We ran r²SCAN+SOC on Ta2VO6 (P-31m, trigonal) and found that its anisotropy constant K is 0.097 MJ/m³ and its anisotropy energy E_ani is 0.064 meV per magnetic atom.
When Mo incorporated on the As sublattice in Ag2CuAsO4 (P1, triclinic) (in the growth regime where the defect forms most readily) is calculated with r²SCAN with HSE06 band edges (remark: further charges may be stable), the formation energy with the Fermi level at midgap is 0.45 eV.
When Y8IrAu2 (C2/m) is calculated with r²SCAN, the iridium electric field gradient (V_zz) is -9.45 ×10²¹ V/m², the EFG asymmetry parameter η at the Ir site is 0.44, the Ir quadrupolar coupling constant C_Q (absolute value) is 187 MHz, the max. NQR freq. (Ir) is 96.2 MHz, the gold electric field gradient (V_zz) is -21.5 ×10²¹ V/m² and the EFG asymmetry parameter η at the Au site is 0.54.
We ran r²SCAN on Bi5Ge2O12 (C2/m, monoclinic) and found that its calculated smallest direct gap is 0.35 eV and its calculated band gap with SOC is 0.19 eV.
When the 193Ir Mössbauer spectrum of LiAc2IrO6 (P21/c) is calculated with r²SCAN, the Ir quadrupole splitting is 3.80 mm/s, the iridium electric field gradient (V_zz) is 21.8 ×10²¹ V/m² and the EFG asymmetry parameter η at the Ir site is 0.92.
When Mn2CuSnGe (Pmma) is calculated with r²SCAN+SOC, the anisotropy constant K is 0.46 MJ/m³ and the anisotropy energy E_ani is 0.11 meV per magnetic atom.
We ran r²SCAN on Ti2Ir (I4/mmm, tetragonal) and found that its lowest plasmon excitation energy is 11.00 eV and its hyperbolic spectral bandwidth Δ(ħω) is 0.00 eV.
When Sc3Ir2PdSn3 (P-62m, hexagonal) is calculated with r²SCAN, the iridium electric field gradient (V_zz) is 33.4 ×10²¹ V/m² and the EFG asymmetry parameter η at the Ir site is 0.00.
We ran HSE06+D3 on body-centered cubic Rb and found that its bulk modulus B is 3 GPa. In experiments on it, the bulk modulus is 2.6 GPa (cubic, 298 K).
We ran r²SCAN+SOC on Fe2Ni7 (P-31m) and found that its anisotropy constant K is 0.60 MJ/m³, its anisotropy energy E_ani is 0.041 meV per magnetic atom, its anisotropy field is 1.2 T, its magnetic hardness parameter √(K/(μ₀M_s²)) is 0.68 and its theoretical (BH)_max is 327 kJ/m³.
When H at an interstitial site in half-Heusler TmPtSb is calculated with DD-RSH-CAM (remark: 4f levels left out), the acceptor ionization energy (0/1−) is 0.01 eV and the transition level ε(0/1−) measured down from the CBM is 0.61 eV.
We ran r²SCAN+SOC on LiTlTcF6 (P-31c, trigonal) and found that its orbital moment per Tc atom (M ∥ c) is -0.054 μB, its orbital moment per F atom (M ∥ c) is 0.003 μB, its orbital moment μ_L of Tc with magnetisation parallel to [1 −1 0] is -0.053 μB and its orbital moment μ_L of F with magnetisation parallel to [1 −1 0] is 0.003 μB.